{"compound": "wurtzite AlN", "space_group": "#186", "system": "Hf-Y pair (HfAl–YAl), charge 0, spin 1/2, about C1 symmetry, nucleus: Al with 4 N at 1.86 to 1.90 Å, 3.14 Å from the atom with the most spin", "method": "PBEsol on HSE06 geometries", "remark": "the isotropic part lacks core polarization", "isotropic ²⁷Al HFCC [MHz]": 18.4, "b(²⁷Al) = (A_∥ − A_iso)/2 [MHz]": 0.73}
{"compound": "α-Al2O3", "space_group": "#167", "system": "Ca-Ca pair (CaAl–CaAl), charge -1, spin 1/2, about C1 symmetry, nucleus: Al with 6 O at 1.85 to 1.98 Å, 2.76 Å from the atom with the most spin", "method": "DD-PBE0 on HSE06 geometries", "remark": "the isotropic part lacks core polarization", "isotropic ²⁷Al HFCC [MHz]": -11.4, "b(²⁷Al) = (A_∥ − A_iso)/2 [MHz]": 0.70}